DFT results

| Formula | Symmetry | Case | Theory | Remark | Bulk elastic modulus [GPa] | experimental value |
|---|---|---|---|---|---|---|
| YCo₂Zn | No. 51 | - | SevenNet-0 (machine-learned potential) | - | 77 | - |
| ZnIn₂Se₄ | No. 111 | - | DFT (r2SCAN) | - | 41 | - |
| KSbTe₂ | No. 160 | - | DFT (r2SCAN) | - | 29 | - |
| Nb₂MoNi | No. 225 | on the lattice of Nb2MoRu | DFT (PBEsol) | - | 188 | - |
| Sc₄PbAsTe₂ | No. 10 | - | DFT (r2SCAN) | - | 70 | - |
| CsRb3S2 | P-4m2 | - | DFT (r2SCAN) | - | 17 | - |
| Ti3Co4Rh | R-3m | - | DFT (PBEsol) | - | 214 | - |
| NbRh2 | I4/mmm | - | DFT (PBEsol) | - | 249 | - |
| Ca₃CdO₄ | No. 47 | - | MACE-MPA-0 (machine-learned potential) | - | 107 | - |
| InGaAlSb₃ | No. 156 | - | PET-MAD-S 1.6 (machine-learned potential) | - | 47 | - |
| Ba2Zr2O5 | P4/mmm | - | DFT (PBEsol) | - | 118 | - |
| TiCoNiAl | P4222 | - | DFT (PBEsol) | - | 184 | - |
| Ba6SnO8 | Fm-3m | - | SevenNet-0 (machine-learned potential) | - | 68 | - |
| Pt5CuP | P4/mmm | on the lattice of Pt5AgP | DFT (PBEsol) | - | 198 | - |
| YSc₄GaN₆ | No. 156 | on the lattice of YSc4InN6 | DFT (PBEsol) | - | 167 | - |
| NaCdPbSb | No. 216 | - | DFT (PBEsol) | - | 36 | - |
| Cd5SeTe4 | I-4m2 | - | DFT (r2SCAN) | - | 42 | - |
| Co₃PtAl₄ | No. 47 | - | DFT (PBEsol) | - | 195 | - |
| AgSbTe2 | Cmmm | - | DFT (PBEsol) | - | 62 | AgSbTe2 (Fm-3m): bulk modulus = 45 GPa |
| Cr₇Ga | No. 139 | - | DFT (r2SCAN) | doubtful | 115 | - |
| ZnZrF₆ | No. 163 | on the lattice of ZnTiF6 | SevenNet-0 (machine-learned potential) | - | 43 | - |
| LiGaC₄N₄ | No. 215 | - | WC | - | 26 | - |
| Ge3STe2 | Cm | - | DFT (r2SCAN) | - | 31 | - |
| TaIr₃Al₂ | No. 123 | at 5 GPa | DFT (PBEsol) | - | 289 | - |
| TiSHBr | No. 160 | - | SevenNet-l3i5+D3(BJ) (machine-learned potential) | - | 55 | - |
| Hf₃Al | No. 223 | on the lattice of Nb3Al | DFT (r2SCAN) | - | 191 | - |
| Ga₂InNAs₂ | No. 156 | - | PET-OMat-S (machine-learned potential) | - | 62 | - |
| Ir4Zn3Sn | I4/mmm | - | hybrid DFT (HSE06) | - | 227 | - |
| MgHg₂ZnTe₄ | No. 160 | - | PET-OMat-S (machine-learned potential) | - | 35 | - |
| BaLa₂MgS₅ | No. 140 | - | PET-OMat-S (machine-learned potential) | - | 55 | - |
| Pd6HfGe4 | P-6m2 | - | DFT (r2SCAN) | - | 161 | - |
| Cd2ZnS2Te | P3m1 | - | PET-OMat-S (machine-learned potential) | - | 46 | - |